Calculations on Y6P5Bi (space group C2/m) with PET-OMAD-S (machine-learned potential) yield a formation energy of -1.53 eV/atom.